Sc4C3 (I-43d), W substituting for Sc, 1 in 16; r2SCAN; lattice constant a: 7.176 Å; average distance from the dopant site to its 3 nearest neighbors: 2.109 Å; volume change per atom: -1.783 %
cubic HfTiMn₄ (F4̄3m); r2SCAN (remark: doubtful); lattice constant a: 6.906 Å
orthorhombic Ti₅Te (Cmmm); r2SCAN; lattice constant a: 4.018 Å; b lattice parameter: 13.18 Å; cell length c: 4.006 Å; density: 5.743 g/cm³; nearest-neighbor distance averaged over all atoms: 2.837 Å; shortest interatomic distance: 2.837 Å
MgRu2Ge2 (P4/mbm), Au substituting for Ru, 1 in 12; r2SCAN; lattice constant a: 7.199 Å; cell length c: 2.919 Å; average distance from the dopant site to its 6 nearest neighbors: 2.721 Å; volume change per atom: 1.835 %